First-principles data

HSE06 gives the Va_Al–Si_Al complex in sapphire (Al2O3) (charge +1, spin 3/2, about C3 symmetry, nucleus: Al with 6 O at 1.84 to 1.99 Å, 1.87 Å from the atom with the most spin, mean of 3 alike) (remark: the ground state is unsure; the isotropic part lacks core polarization) an isotropic ²⁷Al hyperfine coupling a of -6.52 MHz and an axial ²⁷Al hyperfine coupling b (A∥ = a + 2b) of 0.42 MHz.
PBEsol on HSE06 geometries predicts that a N_i center in wurtzite AlN (charge +1, spin 1, about Cs symmetry, nucleus: Al with 4 N at 1.84 to 1.89 Å, 1.89 Å from the atom with the most spin, mean of 2 alike) (remark: the isotropic part lacks core polarization) has an isotropic ²⁷Al hyperfine coupling a of 24.5 MHz and an axial ²⁷Al hyperfine coupling b (A∥ = a + 2b) of 4.55 MHz.